First-principles data

Within r2SCAN, tetragonal RhIr2InB in P4/mmm is found to have a modulus of rigidity of 104 GPa, an E of 274 GPa, a negative ratio of transverse to axial strain of 0.31, a mass per unit volume of 14.5 g/cm³, a bulk modulus (K) of 241 GPa and a universal anisotropic index of 0.67.
Within r2SCAN, Ta2Mo in P4/mmm is found to have a modulus of rigidity of 64.4 GPa, an E of 176 GPa, a negative ratio of transverse to axial strain of 0.37, a mass per unit volume of 14.8 g/cm³, a bulk modulus (K) of 224 GPa and a universal anisotropic index of 0.36.
orthorhombic La3Si in Cmcm was studied in r2SCAN, where its modulus of rigidity equals 18.8 GPa, its E equals 47.6 GPa, its negative ratio of transverse to axial strain equals 0.27, its mass per unit volume equals 5.63 g/cm³, its bulk modulus (K) equals 33.4 GPa and its universal anisotropic index equals 0.49.
Within r2SCAN, tetragonal Nb14MoZn in P4/mmm is found to have a modulus of rigidity of 24.6 GPa, an E of 70.5 GPa, a negative ratio of transverse to axial strain of 0.43, a mass per unit volume of 8.59 g/cm³, a bulk modulus (K) of 175 GPa and a universal anisotropic index of 4.1.
CdVO3 in Pnma was studied in r²SCAN+U, where its modulus of rigidity equals 34.2 GPa, its E equals 91.6 GPa, its negative ratio of transverse to axial strain equals 0.34, its mass per unit volume equals 5.22 g/cm³, its bulk modulus (K) equals 88.8 GPa and its universal anisotropic index equals 0.34.
Within r²SCAN+rVV10, orthorhombic Y2PdTe in Cmcm is found to have a modulus of rigidity of 31.9 GPa, an E of 83.5 GPa, a negative ratio of transverse to axial strain of 0.31, a mass per unit volume of 6.66 g/cm³, a bulk modulus (K) of 73.1 GPa and a universal anisotropic index of 0.86.
Within r2SCAN, Bi2MnGeS6 in R3 is found to have a modulus of rigidity of 16.7 GPa, an E of 45.3 GPa, a negative ratio of transverse to axial strain of 0.36, a mass per unit volume of 5.44 g/cm³, a bulk modulus (K) of 51.9 GPa and a universal anisotropic index of 1.3.
Within r2SCAN, hexagonal SrFe3Si2 in P6_3/mmc is found to have a modulus of rigidity of 60.0 GPa, an E of 148 GPa, a negative ratio of transverse to axial strain of 0.23, a mass per unit volume of 5.12 g/cm³, a bulk modulus (K) of 89.3 GPa and a universal anisotropic index of 0.23.
Within r2SCAN, orthorhombic Zr2Ni3Rh3 in Pmmm is found to have a modulus of rigidity of 101 GPa, an E of 259 GPa, a negative ratio of transverse to axial strain of 0.29, a mass per unit volume of 9.80 g/cm³, a bulk modulus (K) of 202 GPa and a universal anisotropic index of 0.34.
Within r2SCAN, monoclinic Ba3MgAg3 in C2/m is found to have a modulus of rigidity of 9.9 GPa, an E of 26.0 GPa, a negative ratio of transverse to axial strain of 0.31, a mass per unit volume of 5.24 g/cm³, a bulk modulus (K) of 22.3 GPa and a universal anisotropic index of 1.1.
Within r2SCAN, cubic NbRhZn2 in F-43m is found to have a modulus of rigidity of 37.5 GPa, an E of 105 GPa, a negative ratio of transverse to axial strain of 0.40, a mass per unit volume of 9.25 g/cm³, a bulk modulus (K) of 180 GPa and a universal anisotropic index of 10.
cubic ErV2Al20 in Fd-3m was studied in r2SCAN, where its modulus of rigidity equals 65.1 GPa, its E equals 161 GPa, its negative ratio of transverse to axial strain equals 0.24, its mass per unit volume equals 3.62 g/cm³, its bulk modulus (K) equals 102 GPa and its universal anisotropic index equals 0.04.
hexagonal Sb2Te was studied in r²SCAN+rVV10, where its modulus of rigidity equals 23.3 GPa, its E equals 57.4 GPa, its negative ratio of transverse to axial strain equals 0.23, its mass per unit volume equals 6.46 g/cm³, its bulk modulus (K) equals 32.0 GPa and its universal anisotropic index equals 3.1.
BaSrCa2Pd in P4/mmm was studied in r2SCAN, where its modulus of rigidity equals 11.6 GPa, its E equals 29.6 GPa, its negative ratio of transverse to axial strain equals 0.28, its mass per unit volume equals 3.29 g/cm³, its bulk modulus (K) equals 22.1 GPa and its universal anisotropic index equals 0.01.
orthorhombic La5CO4 in Immm was studied in r2SCAN, where its modulus of rigidity equals 64.4 GPa, its E equals 164 GPa, its negative ratio of transverse to axial strain equals 0.28, its mass per unit volume equals 7.16 g/cm³, its bulk modulus (K) equals 122 GPa and its universal anisotropic index equals 0.26.
tetragonal Mg7Ga in I4/mmm was studied in r2SCAN, where its modulus of rigidity equals 23.5 GPa, its E equals 59.6 GPa, its negative ratio of transverse to axial strain equals 0.27, its mass per unit volume equals 2.33 g/cm³, its bulk modulus (K) equals 42.5 GPa and its universal anisotropic index equals 0.41.